Crystal	Symmetry	Method	Volume [A^3/atom]
Ga3In5NAs7	R3, no. 146	PBEsol	22
AlScSe3	Cmc21, no. 36	r²SCAN+D3(BJ)	23